Calculated properties

r2SCAN gives C in an interstitial position in rhombohedral perovskite lanthanum aluminate a Bader charge of the C atom in charge state -2 of -1.19 e.
r2SCAN predicts that an O atom (bonded to 2 In and 1 Ga; 3.83 Å from the defect) at interstitial H (charge +1; as a hydroxyl; nearest metals Ga at 2.5 Å, In at 2.7 Å, In at 2.8 Å, Ga at 3.1 Å and In at 3.1 Å) in amorphous oxide of In and Ga in the atomic ratio 2:1 (remark: such values missed their lab check; a learned potential made the glass; includes a lasting rearrangement of the glass) has a C_Q (e²qQ/h) of ¹⁷O of 4.55 MHz and a quadrupolar asymmetry of 0.58.